First-principles data

Nb4CrN5 (C2/m) | PBE | density 7.830 g/cm³ | mean distance to the nearest neighbour 2.134 Å | lattice constant a 10.26 Å | lattice constant b 3.090 Å | lattice constant c 7.601 Å | β of the conventional cell 119.6 °
Be<sub>2</sub>Na<sub>2</sub>O<sub>3</sub> (P2<sub>1</sub>/c), +3.38% shear deformation between [001] and [010] | CHGNet 0.3.0 (machine-learned potential) | lowest optical phonon at the zone centre (negative if imaginary) 102.3 cm⁻¹
NiFeB<sub>2</sub> (Imma) | PET-OMat-S (machine-learned potential) | formation energy -0.30 eV per atom
L10 NiFe (P4/mmm), biaxially strained by +2% in the (001) plane | PBEsol (remark: without LO-TO splitting) | highest zone-center phonon frequency 298 cm⁻¹
GaIn<sub>3</sub>SbAs<sub>3</sub> (Pm), biaxially strained by -1.5% in the (001) plane | PBE | lattice constant a 7.076 Å | lattice constant b 4.297 Å | lattice constant c 7.672 Å | density 5.415 g/cm³ | mean distance to the nearest neighbour 2.609 Å | shortest distance from As to its first shell of neighbours 2.510 Å
TiSi<sub>3</sub>O<sub>8</sub> (C2/m) | r²SCAN | computed band gap 2.21 eV
cubic perovskite cesium cadmium fluoride (Pm-3m) | LDA | static dielectric constant 9.5
molybdenum diselenide (MoSe<sub>2</sub>), 2D sheet, -3% equibiaxial in-plane strain | GFN1-xTB (tight binding) | computed band gap 1.67 eV